Relaxed structures from a DFT study of the aqueous cleavage of the Sc-N bond of Sc(OH)2(H2O)-NHSc(OH)2(H2O) (a cluster model of ScN) by HF; 3 further explicit waters

They can include metastable forms and fragments. Learned potentials proposed many of the starting structures.

An intermediate (1 F, 16 H, 1 N, 9 O and 2 Sc atoms, singlet), relaxed in B3LYP-D4 in a continuum of water:
29
pbc="F F F"
O -0.736 0.612 -1.759
Sc -0.202 1.705 -0.083
O -1.792 1.036 1.015
O 1.067 -2.498 2.582
N 1.132 0.161 0.775
Sc 0.718 -1.99 0.687
O -1.398 -1.481 1.16
O -0.011 -1.789 -1.423
O 0.383 3.234 1.084
F 2.46 -2.54 -0.004
O -0.184 -4.072 0.332
O -1.413 3.352 -1.18
O 1.541 2.363 -1.454
H 0.626 -2.039 -2.109
H -2.096 -1.939 0.67
H -0.65 0.936 -2.665
H -0.256 -4.387 -0.583
H 1.232 0.399 1.767
H -1.621 -0.476 1.126
H -0.307 -0.817 -1.636
H 2.068 0.307 0.383
H 0.546 4.148 0.818
H -1.973 1.425 1.882
H 0.382 -2.462 3.263
H 0.186 -4.812 0.839
H -1.747 4.088 -0.644
H -2.162 3.061 -1.723
H 2.319 2.757 -1.03
H 1.887 1.718 -2.091

The products' complex (1 F, 16 H, 1 N, 9 O and 2 Sc atoms, singlet), relaxed in B3LYP-D4 in a continuum of water:
29
pbc="F F F"
O -2.412 2.417 -1.335
Sc -1.778 0.847 -0.297
O 0.007 1.936 0.463
O -0.477 0.208 -1.932
N -2.694 1.628 1.683
Sc 2.681 -0.833 -0.027
O 2.381 1.175 -0.068
O 2.991 -3.104 0.168
O -0.931 -0.85 0.877
F 4.627 -0.825 -0.091
O 1.538 -1.042 1.625
O 1.658 -1.176 -1.737
O -3.31 -0.393 -0.599
H -3.252 2.446 -1.812
H -1.26 -1.744 0.707
H -2.352 2.552 1.961
H -0.329 0.842 -2.649
H -3.712 1.708 1.609
H 2.801 1.736 -0.735
H 3.601 -3.535 -0.453
H -2.509 1 2.47
H 0.375 -0.365 -1.861
H 0.039 2.322 1.351
H 0.97 1.646 0.239
H 2.203 -3.669 0.191
H 0.034 -0.942 1.192
H 1.548 -2.081 -2.061
H 1.652 -1.796 2.221
H -4.087 -0.11 -1.099

The products' complex (1 F, 16 H, 1 N, 9 O and 2 Sc atoms, singlet), relaxed in B3LYP-D4 in a continuum of water:
29
pbc="F F F"
O 1.933 -0.642 0.078
Sc -1.78 -0.766 1.184
O -0.548 0.572 2.375
O -2.084 0.752 -0.104
N -3.002 -2.15 -0.214
Sc 1.977 1.454 -0.654
O 3.915 1.449 -0.154
O 1.057 2.014 1.085
O 0.027 0.873 -1.594
F 1.906 3.22 -1.489
O 2.606 0.574 -2.693
O -0.169 -1.924 0.814
O -3.031 -1.154 2.655
H 2.646 -0.905 0.678
H -0.086 0.22 3.15
H -2.599 -2.201 -1.154
H -3.647 -1.894 2.734
H -3.06 -3.112 0.13
H 4.49 2.191 -0.385
H 0.804 2.942 1.184
H 2.032 -0.1 -3.09
H -0.83 0.861 -1.044
H 1.102 -1.165 0.366
H 3.504 0.208 -2.732
H -0.198 1.247 -2.458
H -0.224 -2.793 0.395
H -3.967 -1.827 -0.33
H 0.132 1.181 1.861
H -2.907 0.875 -0.597
